Calculated properties

An O atom (bonded to 2 In and 2 Zn; 2.64 Å from the defect) at interstitial H (charge +1; as a hydroxyl; nearest metals Ga at 2.4 Å, Zn at 2.5 Å, Zn at 2.6 Å, In at 2.9 Å and Zn at 2.9 Å) in a-InGaZnO4 (cooling rate 270 K/ps) was studied in r2SCAN (remark: not checked against measurements; a learned potential made the glass; includes a lasting rearrangement of the glass; without the cell's charged background, about 0.2 eV higher per unit of positive charge; with the core hole its sign may differ), where its ΔEB(O 1s, initial state) with respect to the pristine-film O average equals 0.09 eV and its O 1s binding energy shift without final-state effects, relative to the same atom in the absence of the defect equals 0.14 eV.